{"formula": "Cs2Na2PBr", "sg": "P4mm, tetragonal", "case": "Pb substituting for Na, 25% Pb doping", "xc": "PBE", "⟨d⟩ from the doped site to its 2 NNs [Å]": 2.731, "relative change in volume per atom [%]": 24.47}
{"formula": "Sr2MgReO6", "sg": "Fm-3m, cubic", "case": "S substituting for O, 1/24 substitution", "xc": "PBE", "⟨d⟩ from the doped site to its 2 NNs [Å]": 2.275, "relative change in volume per atom [%]": 3.941}
{"formula": "NaY2CuS4", "sg": "Cmcm, orthorhombic", "case": "As substituting for S (next to 2 Cu), 12.5% As doping", "xc": "PBEsol", "remark": "doubtful: the k-mesh, or the interpolation on it, may be too coarse", "⟨d⟩ from the doped site to its 2 NNs [Å]": 2.441}
{"formula": "LiAuTe", "sg": "Fddd", "case": "Mg substituting for Au, 1 in 8", "xc": "r2SCAN", "⟨d⟩ from the doped site to its 2 NNs [Å]": 2.716, "relative change in volume per atom [%]": -3.050}
{"formula": "t-ZrO2", "case": "N substituting for O, 1/16 substitution", "xc": "PBEsol", "⟨d⟩ from the doped site to its 2 NNs [Å]": 2.132}
{"formula": "ordered Ta1.5Nb0.5O5", "sg": "Amm2, orthorhombic", "case": "As substituting for O (site 3 of 6), 1/20 substitution", "xc": "PBEsol", "⟨d⟩ from the doped site to its 2 NNs [Å]": 2.611, "relative change in volume per atom [%]": -0.582}
{"formula": "SbI3Cl8", "sg": "P-1, triclinic", "case": "Se substituting for I (next to 2 I), 16.7% Se doping", "xc": "PBE+D3(BJ)", "⟨d⟩ from the doped site to its 2 NNs [Å]": 2.502, "relative change in volume per atom [%]": 0.597}
{"formula": "S", "sg": "P3121, trigonal", "case": "Br at a substitutional site, +1.5% (0001) epitaxial strain, dopant fraction 1/24", "xc": "LDA", "⟨d⟩ from the doped site to its 2 NNs [Å]": 2.640, "relative change in volume per atom [%]": -0.601}
{"formula": "Ag2O", "sg": "P42/nnm, tetragonal", "case": "Mg substituting for Ag, -0.8% (001) epitaxial strain, dopant fraction 1/16", "xc": "PBEsol", "⟨d⟩ from the doped site to its 2 NNs [Å]": 1.896, "relative change in volume per atom [%]": -5.858}
{"formula": "Sr2GaVO6", "sg": "Fm-3m, cubic", "case": "Cl substituting for O, 1/24 substitution", "xc": "PBE", "⟨d⟩ from the doped site to its 2 NNs [Å]": 2.643, "relative change in volume per atom [%]": 12.71}
{"formula": "InGaO3", "sg": "Cm, monoclinic", "case": "As substituting for O (next to 2 Ga), 1/18 substitution", "xc": "PBE", "remark": "doubtful: the cells may differ in a second way, such as a distortion that only some of them made, so their differences needn't come from the stated change", "⟨d⟩ from the doped site to its 2 NNs [Å]": 2.197}
{"formula": "AuCuO", "sg": "Cmme, orthorhombic", "case": "Zn substituting for Au, 1/8 substitution", "xc": "LDA", "⟨d⟩ from the doped site to its 2 NNs [Å]": 1.901}